{"compound": "aqueous [Cr(OH)₃(H₂O)₃] complex", "system": "octahedrally coordinated, quartet spin state", "method": "B3LYP-D4/C-PCM with no outer waters", "d(Cr–OH) [Å]": 1.907, "shortest Cr–OH2 bond length [Å]": 2.141, "largest Cr–O_w bond distance [Å]": 2.147}